Formula & Space group & System & Method & Remark & Highest zone-center phonon frequency [cm⁻¹] \\
\hline
CdAs2 & I4122 & -3% biaxial strain in the (110) plane & optPBE-vdW & without LO-TO splitting & 243 \\
AgAlCuZn & F-43m, #216 & - & HSE06 & without LO-TO splitting & 232 \\
CdHgS$_4$Zn$_2$ & R3m, #160 & -3% uniaxial strain along [11-20] & HSE06 & without LO-TO splitting & 334 \\
Sc2Cu2S2TeSe & Cm & - & MACE-MPA-0 (machine-learned potential) & without LO-TO splitting & 283 \\